formula & symmetry & case & method & result \\
\hline
tetragonal BaLaS$_2$F & No. 129 & ε$_{biax}$ = +0.5% in the (100) plane & DFT-r2SCAN & ΔE vs. the undeformed cell 0.389 meV/atom; mean in-plane stress (negative in compression) 0.481 GPa \\
tetragonal scheelite BVO & No. 88 & ε_[001] = +1%, uniaxial & r2SCAN+D3(BJ) & ΔE vs. the undeformed cell 0.502 meV/atom; σ$_{uniaxial}$ (tensile > 0) 1.272 GPa \\
tetragonal sodium gallate (NaGaO$_2$) & No. 122 & ε$_{biax}$ = -2% in the (100) plane & DFT-r2SCAN & ΔE vs. the undeformed cell 4.547 meV/atom; mean in-plane stress (negative in compression) -2.911 GPa \\
α-Ta2C & P-3m1 & +2.4% shear strain between [11-20] and [1-100] & MACE-MPA-0 (machine-learned potential) & ΔE vs. the undeformed cell 3.966 meV/atom; shear stress σ$_s$ 3.835 GPa \\